Calculated properties

- orthorhombic lanthanum yttrium oxide, +2.4% biaxial strain in the (001) plane, other dimensions held: G0W0+BSE (remark: doubtful) binding energy Eb of the lowest-energy direct exciton 0.753 eV, spectral position of the lowest-energy bright exciton 6.309 eV, refractive index n at 589 nm with electron-hole interaction 2.028